{"compound": "Mg₂CdZnTe₄ (112̄0) surface", "space_group": "R3m", "system": "slab thickness = 6.7 Å", "method": "MACE-MPA-0 (machine-learned potential)", "E_surf [J m⁻²]": 0.25}
{"compound": "Ba₂LaTaO₆", "space_group": "R3̄", "system": "Cd_La center, substituted fraction x = 1/4", "method": "mBEEF", "largest atomic spin magnetic moment [Bohr magnetons]": 0.073}
{"compound": "B2 RhGa", "space_group": "Pm-3m", "system": "neutral Rh-on-Ga antisite, 32-atom cell, Rh-rich", "method": "PET-MAD-S 1.6 (machine-learned potential)", "formation enthalpy [eV]": 0.20}
{"compound": "Sc₃GeS₂", "space_group": "P3̄m1", "method": "DFT-LDA", "remark": "doubtful: it includes the strain energy of another functional's geometry", "heat of formation [eV/atom]": -1.74}
{"compound": "W3ReSSe7", "space_group": "Pm", "method": "rVV10", "heat of formation [eV/atom]": -0.39}
{"compound": "Mg₁₀SeSTe₈", "space_group": "C222", "method": "LMBJ", "effective mass of electrons [mₑ]": 0.29}
{"compound": "TaCuGe", "space_group": "Pnma", "method": "PET-OMAD-S (machine-learned potential)", "heat of formation [eV/atom]": -0.23}
{"compound": "CoTe", "space_group": "P4/nmm", "system": "Cl_Te center, substituted fraction x = 1/16", "method": "PET-OMat-S (machine-learned potential)", "remark": "doubtful: it includes the strain energy of another functional's geometry", "substitutional energy [eV]": 0.32}
{"compound": "VCoGe", "space_group": "F-43m", "system": "neutral V-on-Co antisite, 24-atom cell", "method": "r2SCAN meta-GGA", "mean radial displacement of the defect's first coordination shell (positive outward) [Å]": 0.072, "maximum host-atom displacement [Å]": 0.130}
{"compound": "SnBi2Sb", "space_group": "C2/m", "method": "optPBE-vdW", "volume [A^3/atom]": 33.0}
{"compound": "Y₄Au₆SiGe", "space_group": "Fmm2", "method": "DFT (PBEsol)", "N(E) within ~0.4 eV of E_F [states/eV per atom]": 0.478}
{"compound": "MgTl₂SnS₄", "space_group": "I4̄2m", "system": "Ti_Sn center, substituted fraction x = 1/4", "method": "DD-PBE0", "calculated widest gap in the density of states around E_F [eV]": 1.776, "calculated HOMO-LUMO gap [eV]": 1.776}
{"compound": "Hf₃RuCu₂", "space_group": "P4/mmm", "system": "Ru_Cu⁰ center, supercell size: 24 atoms, reference: pure elements", "method": "DFT (PBEsol)", "formation enthalpy [eV]": -1.40}
{"compound": "Ca₃RhSn₃ (001) surface", "space_group": "C2/m", "system": "slab thickness = 14.2 Å", "method": "HSE06 hybrid DFT", "remark": "doubtful: it includes the strain energy of another functional's geometry", "E_surf [J m⁻²]": 0.73}
{"compound": "Hg₂Zn₂STe₃ (010) surface", "space_group": "Cm", "system": "slab thickness = 10.8 Å", "method": "DFT (PBEsol)", "E_surf [J m⁻²]": 0.19}
{"compound": "ordered Mg₀.₅Zn₀.₅O (100) surface", "space_group": "P4̄m2", "system": "slab thickness = 14.6 Å", "method": "OFR2", "electron affinity χ [eV]": 3.60}
{"compound": "Sc₂ZrN₃ (001) surface", "space_group": "Immm", "system": "slab thickness = 14.3 Å", "method": "HSE12s", "remark": "doubtful: it includes the strain energy of another functional's geometry", "E_surf [J m⁻²]": 2.86}
{"compound": "CdSb₂ (0001) surface", "space_group": "P3̄m1", "system": "slab thickness = 16.4 Å", "method": "DFT-LDA", "vacuum work function [eV]": 5.07}
{"compound": "MgAl₂O₄", "space_group": "I4₁/amd", "system": "Pt_Al center, substituted fraction x = 1/8", "method": "PBEsol+SOC", "total magnetization of the cell [Bohr magnetons]": 0.968, "largest atomic spin magnetic moment [Bohr magnetons]": 0.536, "largest magnitude of the atomic orbital moment μ_L [Bohr magnetons]": 0.037}
{"compound": "TiTaAlC", "space_group": "P6̄m2", "system": "Mn_Ti center, substituted fraction x = 1/8", "method": "r2SCAN meta-GGA", "N(E) within ~0.4 eV of E_F [states/eV per atom]": 0.336, "spin polarization near the Fermi level [%]": 6.24, "total magnetization of the cell [Bohr magnetons]": 3.174, "largest atomic spin magnetic moment [Bohr magnetons]": 3.122}
{"compound": "TaW₃SSe₇", "space_group": "Cm", "system": "Va_Se⁰ center (site 3 of 7), supercell size: 24 atoms, reference: pure elements", "method": "optB88-vdW", "remark": "doubtful: it includes the strain energy of another functional's geometry", "formation enthalpy [eV]": 2.26}
{"compound": "ZrPtSi", "space_group": "P6₃mc", "system": "Ni_Pt center, substituted fraction x = 1/12", "method": "r2SCAN meta-GGA", "a [Å]": 4.205, "c lattice constant [Å]": 6.679, "average distance from the dopant site to its 7 nearest neighbors [Å]": 2.550, "volumetric strain based on volume per atom [%]": -0.881}
{"compound": "H3Sn2PCO3Cl2", "space_group": "P-1", "system": "As substituting for P, 1 in 4", "method": "DFT-LDA", "remark": "doubtful: it includes the strain energy of another functional's geometry", "substitutional energy [eV]": 3.44}
{"compound": "Hf₃Zr₂S₅Se₅", "space_group": "Cm", "method": "DFT-LDA", "remark": "doubtful: it includes the strain energy of another functional's geometry", "heat of formation [eV/atom]": -1.59}